Simulation summary

optB88-vdW gives 3R-WSe2 (space group R3m) a total energy per atom referenced to the 2H (trigonal prismatic) polymorph of 1.22 meV atom⁻¹.